Simulation summary

At the PBEsol + Boltzmann transport level, orthorhombic CoW$_2$B$_2$ (Immm, orthorhombic) (remark: the same calculation in r2SCAN missed its lab check) shows an electron mean free path λ along a at 295 K, from the ρλ product and the phonon-limited resistivity of 6.06 nm, an electron mean free path λ along b at 295 K, from the ρλ product and the phonon-limited resistivity of 6.53 nm, an EMFP at 295 K, ∥ c (ρλ product / phonon-limited resistivity) of 6.30 nm, an a-axis electron mean free path at 295 K (current-weighted average) of 6.37 nm, a current-weighted electron mean free path along the b axis at 295 K of 7.06 nm and an electron mean free path along [001], weighted by contribution to the current, at 295 K of 6.73 nm.
According to r2SCAN+rVV10 with HSE06 band edges, interstitial Ni (Ni$_{\mathrm{i}}$) in trigonal tellurium (Δμ$_i$ = 0 for all elements, relative to the elemental phases) (remark: an unsure finite-size correction; a lower state may be missing; not checked against measurements) has a defect formation energy with E$_F$ halfway between the VBM and CBM of 0.59 eV and a preferred defect charge q with the electron chemical potential at mid-gap of 0.00 e.
At the rev-vdW-DF2 level, the conversion of Al(N(CH$_3$)$_2$)* + H* to Al* + HN(CH$_3$)$_2$* over IrAl(110) (Al/Ir-terminated) (remark: this method puts whole depositions too far uphill) shows a reaction energy with each species adsorbed separately of 0.81 eV.
At the DFT-r2SCAN level, a free-standing 0.79 nm thick (001) film of tetragonal dimolybdenum nitride (I4$_1$/amd, tetragonal) (12 atomic layers, 300 K, current along the more conductive in-plane <100> axis, by projection on atomic spheres) shows a ballistic conductance projected onto layer 1 from the top (Mo), normalised to the total of 14.1 %, a ballistic conductance projected onto layer 2 from the top (N), normalised to the total of 1.2 %, a ballistic conductance projected onto layer 3 from the top (Mo), normalised to the total of 13.0 %, a ballistic conductance projected onto layer 4 from the top (Mo), normalised to the total of 5.6 %, a ballistic conductance projected onto layer 5 from the top (N), normalised to the total of 1.4 % and a ballistic conductance projected onto layer 6 from the top (Mo), normalised to the total of 14.8 %.
At the PBEsol ΔSCF on r2SCAN+rVV10 geometries level, a Cl atom (in Cl3Hf; bonded to Hf, and to Zr of the surface; accepting an H bond from O) of the adsorbed product of the step O-H* + HfCl4 → O-HfCl3* + HCl on (-111)-oriented monoclinic ZrO$_2$ after surface hydroxylation (4.5 × 10¹⁴ OH/cm² in bridging sites) (adsorption density 0.75 nm⁻²) (remark: not checked against measurements; the product may have lower forms) shows a chemical shift ΔE$_b$ of the chlorine 2p3/2 binding energy relative to chlorine bonded to hafnium in HfCl$_4$ vapour of -2.65 eV.
At the DFT-r2SCAN level, an O atom (neighbours Ga at 1.86 Å (which has 5 O), Ga at 1.90 Å (5 O), In at 2.12 Å (4 O); 3.18 Å from the defect) at an O vacancy (charge +1; the missing O was bonded to 1 In and 3 Ga; nearest metals In at 2.0 Å, Ga at 2.1 Å, Ga at 2.2 Å, Ga at 2.4 Å and Ga at 3.1 Å) in amorphous In-Ga oxide (In:Ga = 1:2) (remark: a learned potential made the glass; this form is never the stable one in HSE06) shows a s-orbital spin population in the atom's PAW sphere of 0.009 electrons and a l = 1 projected spin population in the atom's PAW augmentation sphere of 0.062 electrons.
According to LDA on r2SCAN+rVV10 geometries, N_O at the 180° domain wall parallel to (100) in the tetragonal phase of PbTiO$_3$ (a and b constrained to SrTiO$_3$ substrate values, total defect charge q = -1, defect at x, y, z = (0.5, 0, 0.5) in the non-polar parent phase cell, one per 65 Å² of wall area, no bowing or kinks during wall motion) (remark: not checked against measurements; may not be converged with the cell's length) has a clean-wall barrier for an equal wall area of 0.360 eV.
At the r2SCAN-D4/SMD//B3LYP-D4 level, Cl⁻-induced cleavage of the Ge–O bond in a Ge(OH)$_3$-OSiH$_3$ cluster representing the oxide of SiGe in water (3 extra explicit H2O, [etchant] = 1 M, associative pathway) (remark: this method missed its lab check) shows a Gibbs free energy of the reactant complex relative to the separated reactants at 25 °C of -0.3 kJ/mol, a first transition-state free energy referenced to the reactants at infinite separation (germanium–chlorine bond formation, 25 °C) of 28.7 kJ/mol, a ΔG(separated reactants → intermediate adduct) at 25 °C of 23.0 kJ/mol, a ΔG$_{TS2}$ relative to the free reactants (Ge-O breaking, T = 25 °C) of 67.1 kJ/mol and a ΔG$_{PC}$ relative to isolated reactants (T = 25 °C) of 29.0 kJ/mol.